Compound; Space group; System; Theory; Remark; Result
free-electron attachment to vapor-phase CHF=CF with dissociation into CHFC and F⁻; -; parent molecule: 1,2-difluorovinyl radical; PBE0-D3(BJ)//ωB97X-D3(BJ); not checked against measurements; minimum energy thermochemically required for the reaction at 0 K 1.41 eV
hydroxylated (101) surface of α-cristobalite SiO2 with 4.9 single silanol groups nm⁻²; -; "etch step (*CH2)2(*O)SiF + HCl(g) → (*CH2)(*O)SiClF + *CH3 (HCl breaking the Si-C back bond; CH2 in place of two of the site's O neighbours), cell area 1.63 nm²"; r2SCAN+rVV10; -; "silicon-chlorine distance in the transition-state geometry, for the bond that forms 2.86 Å; carbon-hydrogen distance in the transition-state geometry, for the bond that forms 1.14 Å; Cl-H separation at the saddle point (bond broken in the reaction) 1.99 Å; Si-C separation at the saddle point (bond broken in the reaction) 2.19 Å; lower-bound estimate of the imaginary harmonic frequency at the transition state 146 cm^-1"
Ru(0001), with a quarter layer of O in hcp hollows (2×2); -; "Si atom (in C2H6ClSi; bonded to 2 C and Cl, and to O of the surface) of reacted SiMe2Cl2 (split into C2H6ClSi (on O and Ru) and Cl (on Ru)), coverage 0.99 per nm²"; RPBE ΔSCF on r2SCAN+rVV10 geometries; "its lab check passed, but had no case like this; other products may be lower"; Si 2p3/2 core-electron binding energy (CEBE) from EF on a scale anchored to one measured line 101.29 eV
initially bare amorphous HfO2 slab with 2.5 O/nm² removed and 2 Br added in place of each; -; reaction O(surface) + Br2(g) → 2 Br(surface) + 1/2 O2(g), cell area 1.20 nm²; rev-vdW-DF2//r2SCAN+rVV10; "not checked against measurements; a rebuilt layer, which a real surface needn't reach; one patch of a glass that a learned potential made"; avg. reaction energy, zero to current coverage -0.18 eV
elemental silicon (Si); -; interstitial Mn atom (Mn_{i}), global-minimum configuration found for each charge state; HSE06; -; "formation energy change ΔE_form at the VBM for defect charge +2 and a -1.5% hydrostatic change in cell volume 102 meV; formation energy change ΔE_form at the VBM for defect charge +2 and a +1.5% hydrostatic change in cell volume -98 meV; formation energy relative to the unstrained crystal at -2% biaxial strain in the (001) plane, most stable orientation, defect charge +2, Fermi energy at the valence band edge 359 meV; formation energy relative to the unstrained crystal at +2% biaxial strain in the (001) plane, most stable orientation, defect charge +2, Fermi energy at the valence band edge 170 meV; ΔE_form (-1% strain, uniaxial stress ∥ [110], q = +2, EF at VBM, most stable orientation) 187 meV; ΔE_form (+1% strain, uniaxial stress ∥ [110], q = +2, EF at VBM, most stable orientation) 40 meV"
gas-phase reaction SiF2(CH3)2 → SiF2(CH2)(CH3) + H; -; -; RPBE//PBE0-D3(BJ); not checked against measurements; enthalpy of reaction at 298 K 404.7 kJ mol⁻¹
Co(CH2CHCH2)(CO)2(ads) → Co(CH2CHCH2)(CO)(ads) + CO(ads) on Co(0001); -; -; rev-vdW-DF2; "this method missed its lab check; the saddle has no imaginary mode on a rigid slab"; energy barrier for the surface reaction from the adsorbed initial state 0.27 eV
Tc–Ir pair (neutral atoms, isolated); -; spin treatment: unrestricted, state: lowest found; scalar-relativistic Hartree-Fock; unlike r2SCAN's; "number of excess majority-spin electrons at a distance of 1.1 Å 6; number of excess majority-spin electrons at a distance of 1.8 Å 4"
Ti(CH3CH(CH3)O)3N adsorbed on N/Ti-terminated TiN(100); -; -; rev-vdW-DF2; -; "longest intra-adsorbate C-O bond length 1.43 Å; Ti–N bond length in the adsorbate 1.81 Å"
clean Cu(111) vs. SiOCH modelled as methylated a-SiO2 with 2.8 Si-CH3/nm² and 1.4 OH/nm²; -; "initial uptake of RuO4 after the inhibitor 1,2,4-triazole (100 Pa; a full layer wherever it stays), p_precursor = 10 Pa"; transition-state theory on r2SCAN+rVV10 (no better than guessing on published processes); "this method missed its lab check on sticking probabilities; first steps on ideal surfaces, not a film's selectivity; one patch of a glass that a learned potential made; the slab may have a lower form; this approach missed its lab check on selectivity; uptake on Cu(111) is rough; uptake on SiOCH may be too low"; "log10 of the ratio of the uptake rate on Cu(111) to that on SiOCH at 150 °C 11.2; log10 of the ratio of the uptake rate on Cu(111) to that on SiOCH at 250 °C 9.2; log10 of the ratio of the uptake rate on Cu(111) to that on SiOCH at 350 °C 7.8"
gaseous BH2Et; -; name: ethylborane; ωB97X-D3(BJ); -; "centre-to-ligand B–H distance 1.200 Å; centre-to-ligand B–C distance 1.558 Å; smallest angle subtended at boron by its carbon and hydrogen neighbours 120 °; largest C–B–H bond angle 121 °; H–B–H interatomic angle 118 °"
initially clean Al(111) after adsorption of 7.3 Br atoms per nm²; -; cell area 0.83 nm²; r2SCAN+rVV10; a rebuilt layer, which a real surface needn't reach; "average Bader atomic charge before the modification, for lifted surface Al bonded to 4 of the added Br 0.01 e; post-modification mean Bader charge, lifted surface Al bonded to 4 added Br 2.37 e"
Li5In4; P-3m1; r2SCAN-relaxed structure; PBEsol + Boltzmann transport with a constant relaxation time; the same calculation in r2SCAN missed its lab check on Hall coefficients for a constant mean free path; "295 K ordinary Hall coeff. (low field, B along a, − for electrons, + for holes) 4.03 ×10⁻¹⁰ m³/C; 295 K low-field ordinary Hall coefficient (B along c, electrons negative, holes positive) 7.51 ×10⁻¹⁰ m³/C; orientationally averaged weak-field ordinary Hall coefficient at 295 K 5.19 ×10⁻¹⁰ m³/C"
decomposition of surface-bound NHNH to surface-bound NHN and hydrogen adatom on Mo(321); -; -; r2SCAN+rVV10//rev-vdW-DF2; not checked against measurements; reaction energy at infinite separation of the adsorbed species -0.48 eV
germanium (Ge); -; migration of the F interstitial, path: the lowest for long-range travel, charge -1; PBEsol; the same calculation in r2SCAN missed its lab check; "activation volume for migration (positive when the barrier increases with pressure) 2.8 Å3; slope of migration energy vs. tensile biaxial strain in the (001) plane -14 meV/%; lower limit over orientations of the slope of hopping barrier versus tensile strain, uniaxial loading along [110] -36 meV/%; maximum strain derivative of the migration barrier over orientations, uniaxial stress along [110] (tensile strain positive) 23 meV/%"
Mo(NH2)F* rearrangement to Mo(HF)(NH)* over Mo/N-terminated β-Mo2N(001); -; -; rev-vdW-DF2; this method puts whole depositions too far uphill; reaction energy at infinite separation of the adsorbed species 2.07 eV
elementary step AlH* → Al* + H* on the Al-terminated (100) surface of RuAl; -; -; RPBE//rev-vdW-DF2; -; energy barrier for the surface reaction from the adsorbed initial state 0.70 eV
amorphous ternary oxide containing indium and zinc in a mole ratio of 1 to 1; -; "In atom (neighbours O at 2.06, 2.16, 2.27 and 2.36 Å; H at 1.83 and 2.04 Å; nearest metal Zn at 3.38 Å; 1.83 Å from the defect) at an O vacancy holding two H (charge 0; as two H on metals; the missing O was bonded to 4 In; nearest metals In at 2.1 Å, In at 2.1 Å, In at 2.3 Å, In at 2.5 Å and In at 3.5 Å)"; HSE06 ΔSCF on r2SCAN geometries; "not checked against measurements; a learned potential made the glass; includes a lasting rearrangement of the glass"; In 3d core-level binding energy shift relative to the In average in the defect-free film -0.05 eV
a 3-atom Mo cluster on monolayer WSe2; -; lowest form found, unreacted with the surface; rev-vdW-DF2; "the same calculation in r2SCAN+rVV10 missed its lab check; a cluster changed between flat and heaped in this method; the flat form isn't level"; "per-atom dissociation energy of the supported cluster into isolated adatoms 2.28 eV; ΔE per atom relative to bulk metal 3.63 eV; mean adsorption energy per atom relative to free atoms (positive = exothermic) 3.13 eV"
a-GeO2; -; reaction Ge-O + HF → Ge-F + H-O of one molecule with one Ge-O bond, one bond selected for low ETS, r = 1.73 Å, CN(attacked Ge) = 4 O, CN(leaving O) = 2 Ge, θ(Ge–O–Ge) = 130°; r2SCAN+rVV10; "a learned potential made the glass; other bonds change too; the attacked bond doesn't fully break"; ZPE(products) − ZPE(free reactant molecule) − ZPE(empty glass) 0.10 eV
Cu_4/ML-WS2 (ML = monolayer); -; energetically preferred flat adsorption geometry; r2SCAN+rVV10; -; "d_min(Cu-Cu) in the cluster 2.27 Å; minimum distance to surface S atoms 2.20 Å; net Bader charge of the cluster 0.52 e; net Hirshfeld spin moment of the cluster 0.0 μB; cluster adhesion energy referenced to the unrelaxed gas-phase cluster in its supported shape (positive means bound) 2.49 eV"
ScPdSn; P-62c; r2SCAN-relaxed structure; LAK + Boltzmann transport with a constant mean free path; not checked against measurements; "transverse Lorentz-force magnetoresistance Δρ/ρ (mean over three axes, B × MFP = 100 T nm) 2.7 %; transverse Lorentz-force magnetoresistance Δρ/ρ (mean over three axes, B × MFP = 1000 T nm) 63 %; orbital magnetoresistance with field parallel to current (average of three axes, B times mean free path = 100 T nm) 0.80 %; orbital magnetoresistance with field parallel to current (average of three axes, B times mean free path = 1000 T nm) 16 %"
β-Si3N4(0001) with 6.0 NH2/nm² and 6.0 NH/nm²; -; "band of the N-H stretch of hydrogen-bonded NH bonded to two Si (the lower in wavenumber of 2 such; one mode per cell) at the reacting site after the step N-H* + SiH2I2 → N-SiH2I* + HI, simulation cell of 1.5 nm²"; rev-vdW-DF2; the product may have lower forms; mean internuclear distance r of the bonds taking part in the stretch 1.040 Å
reaction CoOCl(g) + e⁻ → CoCl⁻(g) + O(g); -; -; PBE0-D3(BJ)//ωB97X-D3(BJ); not checked against measurements; minimum energy thermochemically required for the reaction at 0 K 2.69 eV
amorphous phase of InGaZnO4 (270 K/ps quench); -; "In atom (bonded to 5 O; to 6 O without the defect; 3.96 Å from the defect) at an O vacancy holding one H (charge -1; as H on metal; the missing O was bonded to 2 In and 1 Ga; nearest metals Zn at 1.7 Å, In at 2.0 Å, In at 2.5 Å, Zn at 3.0 Å and Ga at 3.5 Å)"; LAK on r2SCAN geometries; "such values missed their lab check, which had only other elements; a learned potential made the glass; it may ionize in a larger cell; metals trap two of the electrons, and in HSE06 such forms are almost never as stable as charge +1"; ¹¹⁵In C_Q -111 MHz
monoclinic (P21/c) ZrO2 where Y and Ti occupy 6.25% and 3.12% of the cation sites and compensating vacancies occupy 1.56% of the O sites; -; zero stress, one Zr29Y2TiO63 special quasirandom structure (SQS); r2SCAN+rVV10; not checked against measurements; energy relative to the polar orthorhombic Pca2_1 phase -32.0 meV per formula unit
one Al atom on free-standing monolayer 1H-MoSe2 with a vacancy of one Mo and three of its Se neighbours (cut from the upper face); -; -; RPBE on r2SCAN+rVV10 geometries; "not checked against measurements; leaving the opening costs more"; Ea for penetration of the sheet from above, from the landing site 0.44 eV
body-centered cubic elemental tantalum; -; interstitial B atom (B_{i}), at the lowest point of the migration energy curve; PBEsol; this method missed its lab check; Ω_rel 10.0 Å3
4H-carborundum; P6_3mc; N dopant on a C site (NC), global-minimum configuration found for each charge state; DD-r2SCAN; not checked against measurements; "ΔV_rel (q = +1, EF = EV) -2.9 Å3; ΔV_rel (q = +1, EF = EC) -2.4 Å3; strain derivative of the defect formation energy, dE_f/dε, for biaxial tension in the (001) plane, q = +1, EF at the VBM 38 meV/%; strain derivative of the defect formation energy under uniaxial tension along [100], charge state +1, Fermi level at the VBM 15 meV/%"
SiCl3F on Ni-terminated δ-Ni2Si(100), indexed with b < a < c; -; -; rev-vdW-DF2; this method missed its lab check on binding energies; "ΔG_ads (harmonic approximation, 200 °C, 10 Pa) 0.39 eV; ΔG_ads (harmonic approximation, 300 °C, 10 Pa) 0.64 eV; ΔG_ads (harmonic approximation, 400 °C, 10 Pa) 0.89 eV"
clean W(110); -; "surface W atom (bonded to 10 W, and to Si of the adsorbate; level with the adsorbate-free surface's top heavy atom) beside intact adsorbed SiF4, surface concentration Γ = 0.88 nm⁻²"; PBEsol ΔSCF on r2SCAN+rVV10 geometries; "its lab check passed, but had no case like this; partly dissociated, with a bond stretched by over 18%; at best metastable, as a reacted form is lower"; "W 4f7/2 core-electron binding energy (CEBE) from EF on a scale anchored to one measured line 30.92 eV; W 4f7/2 BE shift from the substrate signal -0.47 eV"
titanium trialuminide (Al3Ti); I4/mmm; V_Al-V_Ti divacancy, D0_22 structure; PBEsol; "the same calculation in r2SCAN missed its lab check on diffusion in compounds; a lower path may exist"; "migration energy along the c axis 2.13 eV; Ea of diffusion along [001], formation energy included, stoichiometric material at 300 °C 5.60 eV"